Calculated properties

When Ba3Lu4O9 (space group R3) (+1.5% uniaxial strain along [1-100], other dimensions held) is calculated with PET-OMat-S (machine-learned potential), the energy relative to the unstrained structure is 2.370 meV/atom and the uniaxial stress (tension positive) is 3.013 GPa.
When Ag2CdGeS4 (space group #82) ((001)-plane biaxial strain: +1.5%) is calculated with PBEsol+D3(BJ), the energy relative to the unstrained structure is 1.385 meV/atom and the mean biaxial stress (tension positive) is 0.688 GPa.
We ran hybrid DFT (HSE06) on AsCa2Cu2Sb (space group #187) ((10-10)-plane biaxial strain: -2.4%) and found that its energy relative to the unstrained structure is 10.16 meV/atom and its mean biaxial stress (tension positive) is -3.195 GPa.
We ran PET-MAD-S 1.6 (machine-learned potential) on Al2AsIn2N3 (space group #6) (under biaxial strain of -3% in the (001) plane, other dimensions fixed) and found that its energy relative to the unstrained structure is 26.60 meV/atom and its mean biaxial stress (tension positive) is -9.997 GPa.